First-principles data

At the r2SCAN level, an In atom (bonded to 5 O at 2.10 to 2.21 Å) in amorphous InGaZnO4 (a-InGaZnO4) (melt-quench model no. 5, without defects) (remark: such values missed their lab check, which had only other elements; a learned potential made the glass) shows a C_Q (e²qQ/h) of ¹¹⁵In of 126 MHz and a quadrupolar asymmetry parameter ηQ of 0.38.

At the RPBE ΔSCF on r2SCAN+rVV10 geometries level, a Si atom (bonded to 3 Cl and Si; one of 2 alike) of intact adsorbed Si2Cl6 on bare Mo(110) (coverage 0.89 per nm²) (remark: not checked against measurements; at best metastable, as a reacted form is lower) shows a Si 2p3/2 CLS (reference: Si bonded to 3 Cl and Si in Si2Cl6 gas, adsorbate-free surface WF added) of -2.16 eV.

At the PBE0-D3(BJ)/SMD//B3LYP-D4 with no outer waters level, the aqueous conversion of [Ga(C4H4O6)(H2O)4]⁺ (octahedral, singlet, ligand bound by 1 alcohol O and 1 carboxyl O, protonated at alcohol O and carboxyl O) to [Ga(C4H4O6)(H2O)3]⁺ (octahedral, singlet, ligand bound by 1 alcohol OH and 2 carboxyl O, protonated at alcohol O and coordinated alcohol O) (balanced by liquid water; ligand, in any protonation state: L-tartrate) (remark: not checked against measurements) shows a standard-state Gibbs free energy change (25 °C) of 3.5 kJ/mol.

According to r2SCAN, Au_Ni in a-Zr61Ni39 (site average) (remark: not checked against measurements; a learned potential made the glass; only 2 sites gave a value) has a substitution energy relative to bulk Au and bulk Ni of -0.32 eV.

At the rev-vdW-DF2 level, the reaction Ru(Me-amd)* + O* → Ru* + CH3NC(CH3)(O)NCH3* on Ru(0001) (Me-amd: N,N'-dimethylacetamidinate) (remark: this method puts whole depositions too far uphill) shows a ΔrE for separately adsorbed species of 1.02 eV.

According to binary-encounter-Bethe (BEB) theory on Hartree-Fock orbitals with an ωB97M-V threshold, gaseous RuCl(OH) (name: chloro(hydroxo)ruthenium) (remark: not checked against measurements; Hartree-Fock's electronic state may differ from DFT's) has an electron-impact total ionization cross section (TICS) at 10 eV of 0.00471 Å², an electron-impact total ionization cross section (TICS) at 12 eV of 0.171 Å², an electron-impact total ionization cross section (TICS) at 15 eV of 1.25 Å², an electron-impact total ionization cross section (TICS) at 20 eV of 3.36 Å², an electron-impact total ionization cross section (TICS) at 30 eV of 6.30 Å² and an electron-impact total ionization cross section (TICS) at 50 eV of 8.78 Å².

At the r2SCAN with semicore states level, a Zn atom (bonded to 4 O at 1.86 to 2.32 Å) in amorphous In-Ga-Zn oxide (In:Ga:Zn = 5:1:3) (defect-free, quenched sample 1) (remark: such values missed their lab check; a learned potential made the glass; the sign means little, as η is near 1) shows a ⁶⁷Zn quadrupolar coupling constant C_Q of 44.5 MHz.

According to r2SCAN+rVV10, one triplet O2 molecule in amorphous Si:H at 10 at.% H concentration (cell composition H12Si108) (deepest energy well in a single cell, centered 2.67 Å from the closest atom of the undisturbed matrix, with a closest contact of 2.56 Å between O and H) (remark: not checked against measurements; a learned potential made the glass; the search can miss sites where the gas takes an electron or reacts; for the intact gas, which may also react with the glass) has a ΔE_sol (free gas → dissolved state, negative if exothermic) of -0.35 eV and an E_sol(with ZPE) − E_sol(without ZPE) of 0.01 eV.

At the RPBE//rev-vdW-DF2 level, the reaction Ir(C2H4)2(Cp)* + O* → Ir(C2H4)2* + cyclo[CH(O)CHCHCHCH]* on Ir(211) (remark: only an estimate, as no saddle converged) shows an ETS − EIS, with the reactants adsorbed separately as the initial state of 0.63 eV.

At the r2SCAN level, the migration of a lattice Mo atom into a neighboring V_Mo site in Mo3Si in Pm-3n, cubic (hop length 2.44 Å, hop vector (0, 0, 0.5) in units of the lattice vectors a, b, c) (remark: not checked against measurements) shows a saddle-point energy relative to the initial state of 1.43 eV.

At the LAK + Boltzmann transport with a constant mean free path level, ScOsGe in P-62m (r2SCAN structure) (remark: not checked against measurements) shows a relative resistivity change in a transverse magnetic field (orbital effect, averaged over three axes, B times mean free path of 100 T nm) of 0.80 %, a relative resistivity change in a transverse magnetic field (orbital effect, averaged over three axes, B times mean free path of 1000 T nm) of 44 %, an orbital Δρ/ρ (B ∥ I, three-axis average, Bℓ = 100 T nm) of 0.53 % and an orbital Δρ/ρ (B ∥ I, three-axis average, Bℓ = 1000 T nm) of 25 %.

According to PBEsol, a periodic (111) heterostructure of alternating SrTiO3 and SrSnO3 perovskite layers (space group C2/m, 3 then 1 cation planes repeated, stress-free, pseudocubic axes c ≥ b ≥ a) (remark: the same calculation in r2SCAN+rVV10 missed its lab check; its symmetry isn't settled; omits the quantum motion that keeps real SrTiO3 non-polar) has a soft-mode frequency along the a axis of 101 cm⁻¹, a soft-mode frequency (E ∥ b) of 72 cm⁻¹, a soft TO mode frequency for E ∥ c of 72 cm⁻¹, a fraction of the a-axis ionic permittivity due to the soft mode of 0.23, a fractional soft-mode contribution to ε_ion along b of 0.61 and a relative weight of the soft mode in the phonon part of the permittivity (E ∥ c) of 0.61.

According to HSE06 on r2SCAN geometries, a Ga atom (bonded to 4 O at 1.80 to 1.91 Å) in amorphous In-Ga oxide (In:Ga = 1:5) (defect-free, quenched sample 2) (remark: such values missed their lab check; a learned potential made the glass) has a C_Q (e²qQ/h) of ⁷¹Ga of 16.7 MHz.

According to r2SCAN, ZrO2:Bi (Pca2₁, 12.5% cation-site substitution, 3.12% of O sites vacant for charge balance) (fully relaxed Zr28Bi4O62 supercell, one special quasi-random structure) (remark: not checked against measurements) has a ⟨ε∞⟩ of 5.17.

At the HSE06 ΔSCF level, a P atom (bonded to 3 In at 2.51 to 2.54 Å; 2.0 Å into the InP from the interface) in a stack of HfO2/In-terminated InP(001) (remark: atoms' shifts narrowly missed their lab check; one small model of the interface) shows a P 2p core-electron binding energy shift (ΔCEBE), with the InP interior average set to zero of -0.42 eV.

According to scalar-relativistic r2SCAN, the isolated neutral Be–P diatomic system (lowest electronic state found, interaction energy divided by the bare nuclear Coulomb repulsion) (remark: not checked against measurements) has a screening function of the repulsive pair potential at 1.3 Å of 0.00852, a screening function of the repulsive pair potential at 1.4 Å of 0.00477, a screening function of the repulsive pair potential at 1.5 Å of 0.00156, a screening function of the repulsive pair potential at 1.6 Å of -0.000692 and a screening function of the repulsive pair potential at 1.8 Å of -0.00300.

At the HSE06 on r2SCAN geometries level, a Ga atom (with a share of the trapped electrons; neighbours O at 1.82, 2.00 and 2.01 Å; H at 2.18 Å; nearest metal Ga at 2.46 Å; 1.61 Å from the defect) at an O vacancy holding one H (charge -1; as H on metal; the missing O was bonded to 2 Ga and 1 Zn; nearest metals Ga at 1.6 Å, Ga at 1.7 Å, Zn at 2.1 Å, Zn at 2.6 Å and Zn at 3.5 Å) in amorphous Ga-Zn mixed oxide with a molar Ga-to-Zn ratio of 1:2 (remark: such values missed their lab check; a learned potential made the glass; metals trap two of the electrons, and in HSE06 such forms are almost never as stable as charge +1) shows a C_Q (e²qQ/h) of ⁷¹Ga of -34.1 MHz and a quadrupolar asymmetry parameter ηQ of 0.73.

According to PBEsol on r2SCAN geometries, vacancy-mediated migration of W in AlRu in Pm-3m, cubic (substituting for Al, as a complex with a vacant Al site) (remark: not checked against measurements; activation energies built on it missed their lab check) has a migration energy for three-dimensional diffusion of 4.46 eV and an energy of the highest solute–vacancy exchange transition state above the lowest-energy solute–vacancy pair of 4.46 eV.

According to PBEsol on r2SCAN+rVV10 geometries, Zr replacing Al at the 180° (21-30) DW in wurtzite-phase AlN (IDB* domain wall, kink-to-kink distance 2½ cells, step carried by the kinks already present, charge state q = +1, planar defect density of 1 per 82 Å² of wall) (remark: not checked against measurements; uncorrected for its images' field, which can attract the wall) has a binding energy between defect and domain wall, Eb > 0 for attraction of 0.075 eV and an energy difference between the two domains (absolute value) of 0.000 eV.

At the r2SCAN level, interstitial H at the Σ3 (112)[1-10] symmetric tilt grain boundary in L12 Al3Sc (solute coverage 0.61 atoms/nm²) shows a nearest-neighbor H-Al distance (shortest) of 1.86 Å, a nearest-neighbor H-Sc distance (shortest) of 1.95 Å, a net Bader charge of the H solute atom of -0.89 e and an expansion normal to the boundary relative to the clean boundary of 0.02 Å.

At the CCSD(T)//ωB97X-D3(BJ) level, H atom loss from gaseous NH3 to form NH2 (remark: not checked against measurements) shows a 0 K bond dissociation energy of 4.53 eV.

At the r2SCAN level, interstitial H at the 90° Shockley partial in Si in Fd-3m (Burgers vector 1/6⟨112⟩, line along ⟨110⟩, glide plane (111), core structure: glide set, with the double-period reconstruction, one defect per 15.4 Å of line) (remark: this method missed its lab check) shows a dislocation binding energy of the defect with charge +1, positive if attractive of 0.44 eV, a dislocation binding energy of the defect with charge 0, positive if attractive of 0.66 eV and a dislocation binding energy of the defect with charge -1, positive if attractive of 0.61 eV.

At the ωB97X-D3(BJ) level, the association complex formed by PtF6 and AlH3 in the gas phase before they exchange ligands to yield PtHF5 and AlH2F (spin triplet) shows an aluminum–fluorine distance for the bond that the reaction forms of 1.84 Å and a Mayer bond order (MBO) of the Al–F bond created during the reaction of 0.61.

According to scalar-relativistic MP2, the isolated neutral C–Ta diatomic system (lowest state found, head-on (180° c.m. scattering), c.m. energies) (remark: not checked against measurements; lacks spin-orbit coupling, which matters here) has a r_min at 1 eV of 1.319 Å, a r_min at 3 eV of 1.281 Å, a r_min at 10 eV of 1.187 Å, a r_min at 30 eV of 1.040 Å and a r_min at 100 eV of 0.832 Å.

According to r2SCAN-D4//ωB97X-D3(BJ), the fragmentation of TeCl into tellurium and chlorine atoms in the vapor phase (remark: not checked against measurements) has a 0 K bond dissociation energy of 2.73 eV.

According to LDA, monoclinic P21/c ZrO2 co-doped with Sr (3.12%) and Ta (6.25%) on the cation sublattice (fully relaxed Zr29Ta2SrO64 supercell, one special quasi-random structure) (remark: not checked against measurements) has a smallest pseudocubic lattice constant of 5.088 Å, an intermediate pseudocubic lattice parameter of 5.188 Å and a long-axis lattice parameter of the pseudocubic cell of 5.235 Å.

According to r2SCAN+rVV10, the etch step SF4(g) → F (on 2 Sr) + F (on 3 Sr and 1 Ti) + SF2 (on 2 O and 2 Sr) (SF4 breaking its S-F bond) on bare tetragonal SrTiO3(001), SrO-ended (1.21 nm² cell) (remark: the saddle covers only a later part of the step) has an interatomic F-S distance in the activated complex (bond cleaved by the reaction) of 2.04 Å and a lower bound on ν‡, the imaginary frequency at the saddle point of 139 cm⁻¹.

At the r2SCAN+rVV10 level, the reaction O-H* + Ru(EtCp)2 → O-Ru(EtCp)* + EtCpH (Ru(EtCp)2 = bis(ethylcyclopentadienyl)ruthenium) at a full inhibitor layer of 3-hexyne (bound by hexyne + H* → C6H11*; 2.7 per nm²), less one molecule per cell, on amorphous TiO2 with 4.1 OH per 100 Å² of surface (1.46 nm² surface unit cell) (remark: not checked against measurements; one patch of a glass that a learned potential made) shows a reaction energy to the adsorbed products, relative to the separated reactants of -0.08 eV.

According to HSE06, wurtzite Al0.67Sc0.33N:Si with 12.5% cation-site substitution and 4.17% of cation sites vacant for charge compensation (fully relaxed Al24Sc16Si6N48 supercell, one special quasi-random structure) has a piezoelectrically stiffened longitudinal sound velocity along the c axis of 8.88 km s⁻¹.

According to PBEsol ΔSCF on r2SCAN+rVV10 geometries, a Hf atom (bonded to 4 N, and to O of the surface) of intact adsorbed Hf(NMe2)4 on a-HfO2 functionalized with OH at 6.7 groups/nm² (adsorption density 0.84 nm⁻²) (remark: not checked against measurements; one small patch, and a learned potential made the glass; at best metastable, as a reacted form is lower; a bond of the surface opens; less sure for a transition metal in a compound) has a Hf 4f7/2 binding energy shift relative to Hf bonded to 4 N in gas-phase Hf(NMe2)4 of -0.17 eV.

At the RPBE on rescaled r2SCAN geometries level, a freestanding 0.64-nm-thick (001)-oriented thin film of TiSi2 in Fddd, orthorhombic (a < b < c, 3 atomic layers thick) shows a DOS at EF of 0.773 states/(eV atom).

According to r2SCAN+rVV10 with PBEsol's Born charges and ε∞, La-doped rutile TiO2 with 4 La replacing Ti and 2 O vacancies per 8 formula units (lowest arrangement found, stress-free, space group Cc, the ideal rutile cell's axes a ≤ b, single domain at 0 K and fixed strain) (remark: this method missed its lab check; the rutile cell is probably only metastable; the rutile cell is partly reconstructed; undoped rutile TiO2 comes out much too soft) has a ⟨εs⟩ of 23.3, an a-axis static dielectric constant of 22.2, a zero-frequency dielectric constant for E ∥ b of 22.2 and an εc(0) of 25.4.